First-principles data

## NiMgSi3 [I4mm], neutral Si vacancy (5-fold site), 25-atom cell, μ_i = μ_i(pure element)
DFT-LDA results
remark: doubtful: it includes the strain energy of another functional's geometry
formation energy E_f: 1.49 eV

## Ir5GaAl4 [P4/mmm], neutral Ga-on-Al antisite (site 2 of 2), 40-atom cell, from the pure elements
HSE06 hybrid DFT results
remark: doubtful: it includes the strain energy of another functional's geometry
formation energy E_f: 1.21 eV

## Al2InScN4 [P3m1], neutral In-on-Sc antisite (site 2 of 2), 48-atom cell, μ_i = μ_i(pure element)
LAK results
remark: doubtful: it includes the strain energy of another functional's geometry
formation energy E_f: 3.43 eV

## MoHf5Si4 [P4/m], neutral Hf self-interstitial, 30-atom cell, μ_i = μ_i(pure element)
MS1 results
remark: doubtful: it includes the strain energy of another functional's geometry
formation energy E_f: 4.05 eV

## Ni4MgP2 [P42/mnm], neutral P-on-Ni antisite, 28-atom cell, μ_i = μ_i(pure element)
AM05 results
remark: doubtful: it includes the strain energy of another functional's geometry
formation energy E_f: 1.36 eV

## MgC2O4 [P21/c], neutral Cu interstitial, 28-atom cell, from the pure elements
DFT (PBEsol) results
formation energy E_f: 3.40 eV

## ordered Rb0.8K0.2I [Immm], neutral I vacancy (site 1 of 3), 30-atom cell, μ_i = μ_i(pure element)
DFT (PBEsol) results
formation energy E_f: 3.66 eV

## CuRbCs4Sb2 [R-3m], neutral Cu-on-Sb antisite, 32-atom cell, μ_i = μ_i(pure element)
r²SCAN+D3(BJ) results
formation energy E_f: 4.18 eV

## GeSb2Te4 [Pbam], neutral Te self-interstitial, 28-atom cell, μ_i = μ_i(pure element)
rev-vdW-DF2 results
formation energy E_f: 0.29 eV

## BiZn2SbO6 [R-3], neutral Zn-on-Sb antisite, 40-atom cell, μ_i = μ_i(pure element)
r2SCAN meta-GGA results
formation energy E_f: 4.02 eV

## InAlS3 [P63/mmc], neutral In vacancy, 30-atom cell, from the pure elements
DFT-LDA results
remark: doubtful: it includes the strain energy of another functional's geometry
formation energy E_f: 5.03 eV

## MoW2Nb3 [P4mm], neutral Mo-on-Nb antisite (next to 4 Mo and 4 W), 24-atom cell, μ_i = μ_i(pure element)
PET-OMAD-S (machine-learned potential) results
formation energy E_f: 0.13 eV

## Al4NiIr3Y2 [P-4m2], neutral Ni self-interstitial, 30-atom cell, μ_i = μ_i(pure element)
r2SCAN meta-GGA results
formation energy E_f: 1.06 eV

## ZrIrGa2 [Cmcm], neutral Ga-on-Ir antisite, 32-atom cell, from the pure elements
r²SCAN+SOC results
remark: doubtful
formation energy E_f: 1.03 eV

## Al2GaIn4As7 [P1], neutral Al-on-As antisite (site 7 of 7), 28-atom cell, μ_i = μ_i(pure element)
vdW-DF-C09 results
remark: doubtful: it includes the strain energy of another functional's geometry
formation energy E_f: 2.89 eV

## Co4RhNb [F-43m], neutral Co-on-Rh antisite, 24-atom cell, μ_i = μ_i(pure element)
DFT (PBEsol) results
formation energy E_f: 0.61 eV

## Ga12PdY4 [Im-3m], neutral Ga-on-Y antisite, 34-atom cell, μ_i = μ_i(pure element)
r2SCAN meta-GGA results
remark: doubtful
formation energy E_f: 3.82 eV

## Zn2CdSSe2 [I-4m2], neutral Zn-on-Cd antisite, 30-atom cell, μ_i = μ_i(pure element)
DFT (PBEsol) results
formation energy E_f: -0.23 eV

## ordered Cd0.75Zn0.25Te [Pm], neutral Cd-on-Zn antisite, 32-atom cell, μ_i = μ_i(pure element)
HSE06 hybrid DFT results
remark: doubtful: it includes the strain energy of another functional's geometry
formation energy E_f: -0.02 eV

## In4AlP2Sb3 [P1], neutral P vacancy (next to 4 In), 30-atom cell, from the pure elements
SOGGA11 results
remark: doubtful: it includes the strain energy of another functional's geometry
formation energy E_f: 1.13 eV

## SrAgIn2 [Cmcm], neutral Sr vacancy, 32-atom cell, from the pure elements
HSE06 hybrid DFT results
remark: doubtful: it includes the strain energy of another functional's geometry
formation energy E_f: 2.27 eV

## Hf3SiO8 [P-43m], neutral O vacancy (3-fold site), 48-atom cell, μ_i = μ_i(pure element)
DFT-LDA results
remark: doubtful: it includes the strain energy of another functional's geometry
formation energy E_f: 7.10 eV

## ZnAu11Ba [P-1], neutral Au vacancy (next to 10 Au), 26-atom cell, μ_i = μ_i(pure element)
r2SCAN meta-GGA results
formation energy E_f: 0.55 eV

## Hf2ZrS2Se4, neutral Hf vacancy in a sheet, 27-atom cell, from the pure elements
r2SCAN meta-GGA results
remark: doubtful: the cell, or its vacuum, may be too small for this result
formation energy E_f: 8.29 eV

## InB4PSb4 [I-4], neutral Sb self-interstitial, 30-atom cell, μ_i = μ_i(pure element)
LAK results
remark: doubtful: it includes the strain energy of another functional's geometry
formation energy E_f: 6.37 eV

## Al3PtCa2 [R-3m], neutral C interstitial, 24-atom cell, μ_i = μ_i(pure element)
HSE06 hybrid DFT results
remark: doubtful: it includes the strain energy of another functional's geometry
formation energy E_f: 2.47 eV

## Mo2WTaS8 [Pm], neutral S vacancy (site 4 of 8), 24-atom cell, μ_i = μ_i(pure element)
HSE06+D3(BJ) results
remark: doubtful: it includes the strain energy of another functional's geometry
formation energy E_f: 4.22 eV

## Zn2AuY4Mg [R-3m], neutral Mg vacancy, 32-atom cell, μ_i = μ_i(pure element)
DFT (PBEsol) results
formation energy E_f: 1.09 eV

## HfSn4S3Se7 [P3m1], neutral H interstitial, 45-atom cell, from the pure elements
optB88-vdW results
remark: doubtful: it includes the strain energy of another functional's geometry
formation energy E_f: 0.74 eV

## Ga7As5Sb2 [Cm], neutral Sb vacancy (site 2 of 2), 42-atom cell, μ_i = μ_i(pure element)
optB88-vdW results
remark: doubtful: it includes the strain energy of another functional's geometry
formation energy E_f: 1.63 eV

## In4SbSe3 [I4/mmm], neutral Se vacancy (site 1 of 2), 32-atom cell, μ_i = μ_i(pure element)
WC results
remark: doubtful: it includes the strain energy of another functional's geometry
formation energy E_f: 1.89 eV

## InAu14Pd [Amm2], neutral Pd-on-Au antisite (site 3 of 7), 32-atom cell, μ_i = μ_i(pure element)
optPBE-vdW results
remark: doubtful: it includes the strain energy of another functional's geometry
formation energy E_f: -0.38 eV